DFT results

| crystal | system | theory | remark | heat of solution relative to bulk Sb [eV] | solution energy relative to a free Sb atom [eV] |
|---|---|---|---|---|---|
| interstitial Sb in amorphous Si$_{3}$N$_{4}$ | charge state 0, averaged over the lowest-energy site in each cell | DFT (r2SCAN) | not checked against measurements; a learned potential made the glass; the guest binds to a flaw of the glass in some cells | 3.45 | 0.91 |